{"compound": "yttrium palladium boride YPd12B4", "space_group": "Im-3", "method": "DFT-r2SCAN", "Im ε_inter at ħω = 0.5 eV": 84, "Im ε_inter at ħω = 0.75 eV": 38, "Im ε_inter at ħω = 1 eV": 27, "Im ε_inter at ħω = 1.25 eV": 28, "Im ε_inter at ħω = 1.5 eV": 26, "Im ε_inter at ħω = 2 eV": 20}
{"compound": "lithium platinum antimonide Li2Pt3Sb2", "space_group": "R3m", "method": "DFT-r2SCAN", "Im ε_inter at ħω = 0.5 eV": 71, "Im ε_inter at ħω = 0.75 eV": 51, "Im ε_inter at ħω = 1 eV": 32, "Im ε_inter at ħω = 1.25 eV": 25, "Im ε_inter at ħω = 1.5 eV": 22, "Im ε_inter at ħω = 2 eV": 11}